{"compound": "tantalum tungsten vanadium carbide Ta2WV2C5", "space_group": "P3m1", "method": "PBEsol", "bulk elastic modulus [GPa]": 320}
{"compound": "Be4TeSe3", "space_group": "Amm2", "method": "r2SCAN-L", "formation energy from the elements [eV per atom]": -0.68}